Simulation summary

Q: What does PET-OMat-S (machine-learned potential) give for WO<sub>3</sub> [P4/nmm, #129] (+1.5% shear deformation between [001] and [110])?
A: The elastic strain energy is 0.933 meV atom⁻¹ and the shearing stress (τ) is 1.046 GPa.

Task: estimate the PET-MAD-S 1.6 (machine-learned potential) result for CsPbBr2I [P4/mmm] (+0.8% uniaxial strain along [110]).
Answer: elastic strain energy 0.157 meV atom⁻¹ and axial stress under uniaxial loading (tensile positive) 0.146 GPa

Q: What does MACE-MPA-0 (machine-learned potential) give for Sc<sub>2</sub>In [P6<sub>3</sub>/mmc, #194] (-0.5% (11-20) biaxial strain)?
A: The elastic strain energy is 0.463 meV atom⁻¹ and the mean in-plane stress (negative in compression) is -0.640 GPa.

Task: estimate the r2SCAN+D3(BJ)-ATM result for Al<sub>2</sub>NP [R3m, #160] ([1-100] axis strained uniaxially by +1.6%).
Answer: elastic strain energy 2.040 meV atom⁻¹ and axial stress under uniaxial loading (tensile positive) 2.769 GPa

Q: What does PBE give for WN2 [Fd-3m] (+3% uniaxial strain along [001])?
A: The elastic strain energy is 4.122 meV atom⁻¹ and the axial stress under uniaxial loading (tensile positive) is 1.760 GPa.

Q: What does MACE-MPA-0 (machine-learned potential) give for a 2D sheet of MgI<sub>2</sub> (uniaxial strain ε<sub>yy</sub> = -0.8%, y in-plane and ⊥ shortest lattice vector)?
A: The elastic strain energy is 0.292 meV atom⁻¹ and the uniaxial stress (tension positive) is -0.230 N/m.

Task: estimate the PBE result for a 2D sheet of CdCl<sub>2</sub> (ε<sub>biax</sub> = +1.6% in plane).
Answer: elastic strain energy 2.654 meV atom⁻¹ and average in-plane stress (tensile positive) 0.584 N/m

Q: What does rigid-ion Morse (force field) give for ordered BaZr<sub>0.5</sub>Ti<sub>0.5</sub>O<sub>3</sub> [Pmm2, #25] ([100] axis strained uniaxially by -1.6%) (remark: doubtful)?
A: The elastic strain energy is 3.038 meV atom⁻¹ and the axial stress under uniaxial loading (tensile positive) is -4.506 GPa.

Q: What does PBE give for a 2D sheet of HfSnS<sub>2</sub>Se<sub>2</sub> (uniaxial strain ε<sub>yy</sub> = +1%, y in-plane and ⊥ shortest lattice vector)?
A: The elastic strain energy is 0.581 meV atom⁻¹ and the uniaxial stress (tension positive) is 0.456 N/m.

Q: What does PET-MAD-S 1.6 (machine-learned potential) give for ZnSnN<sub>2</sub> [P-6m2, #187] (+2% strain along [1-100], no Poisson relaxation)?
A: The elastic strain energy is 3.531 meV atom⁻¹ and the axial stress under uniaxial loading (tensile positive) is 4.449 GPa.

Task: estimate the PBEsol result for trigonal K<sub>1.5</sub>Na<sub>0.5</sub>SeO<sub>4</sub> ([1-100] axis strained uniaxially by +1.5%).
Answer: elastic strain energy 0.511 meV atom⁻¹ and axial stress under uniaxial loading (tensile positive) 0.677 GPa

Q: What does MACE-MPA-0 (machine-learned potential) give for ordered Ta<sub>1.5</sub>Nb<sub>1.5</sub>VN<sub>4</sub> [P3m1, #156] ([11-20] axis strained uniaxially by -2%)?
A: The elastic strain energy is 5.988 meV atom⁻¹ and the axial stress under uniaxial loading (tensile positive) is -9.279 GPa.

Task: estimate the PBE+D3(BJ) result for ordered W<sub>0.25</sub>Mo<sub>0.75</sub>S<sub>2</sub> [Cm, #8] ([001] axis strained uniaxially by +1.5%).
Answer: elastic strain energy 2.589 meV atom⁻¹ and axial stress under uniaxial loading (tensile positive) 3.175 GPa

Task: estimate the PBE+D2 result for ordered MoSSe<sub>0.5</sub>Te<sub>0.5</sub> [P3m1, #156] ([0001] axis strained uniaxially by -1%).
Answer: elastic strain energy 0.220 meV atom⁻¹ and axial stress under uniaxial loading (tensile positive) -0.633 GPa

Q: What does PET-OMat-S (machine-learned potential) give for TiV<sub>2</sub>NbSi<sub>8</sub> [Pmm2, #25] (biaxially strained by +2% in the (001) plane, cell otherwise fixed)?
A: The elastic strain energy is 12.98 meV atom⁻¹ and the mean in-plane stress (negative in compression) is 7.120 GPa.

Task: estimate the r2SCAN result for brownmillerite Sr<sub>2</sub>In<sub>2</sub>O<sub>5</sub> ([100] axis strained uniaxially by +0.8%).
Answer: elastic strain energy 0.274 meV atom⁻¹ and axial stress under uniaxial loading (tensile positive) 0.832 GPa

Task: estimate the PBEsol result for InGa2As3 [I-4m2] (+2.4% biaxial strain in the (001) plane).
Answer: elastic strain energy 7.982 meV atom⁻¹ and mean in-plane stress (negative in compression) 2.129 GPa

Task: estimate the SevenNet-l3i5 (machine-learned potential) result for ordered Sn<sub>0.25</sub>Si<sub>0.75</sub> [Fmm2, #42] (+0.75% (010) biaxial strain).
Answer: elastic strain energy 0.943 meV atom⁻¹ and mean in-plane stress (negative in compression) 0.797 GPa

Task: estimate the SevenNet-l3i5 (machine-learned potential) result for K<sub>4</sub>ZnP<sub>2</sub> [R-3m, #166] (-0.5% (0001) biaxial strain).
Answer: elastic strain energy 0.197 meV atom⁻¹ and mean in-plane stress (negative in compression) -0.188 GPa

Q: What does PBEsol give for ordered Zr<sub>0.5</sub>Ti<sub>0.5</sub>O<sub>2</sub> [I-4m2, #119] ([110] axis strained uniaxially by +0.5%)?
A: The elastic strain energy is 0.119 meV atom⁻¹ and the axial stress under uniaxial loading (tensile positive) is 0.669 GPa.

Task: estimate the PBEsol result for epsilon-FeSi (+2% (111) biaxial strain).
Answer: elastic strain energy 12.79 meV atom⁻¹ and mean in-plane stress (negative in compression) 9.335 GPa

Q: What does MACE-MPA-0 (machine-learned potential) give for ordered ScIn<sub>0.5</sub>Ga<sub>0.5</sub>O<sub>3</sub> [R3, #146] ([11-20] axis strained uniaxially by -0.75%)?
A: The elastic strain energy is 0.432 meV atom⁻¹ and the axial stress under uniaxial loading (tensile positive) is -1.515 GPa.

Q: What does PBEsol give for a sheet of WSTe (+1% biaxial strain in its plane)?
A: The elastic strain energy is 2.438 meV atom⁻¹ and the average in-plane stress (tensile positive) is 1.409 N/m.

Task: estimate the PBE+D3(BJ) result for wurtzite CdS [P63mc] (+2% uniaxial strain along [11-20], other dimensions held).
Answer: elastic strain energy 2.493 meV atom⁻¹ and axial stress under uniaxial loading (tensile positive) 1.573 GPa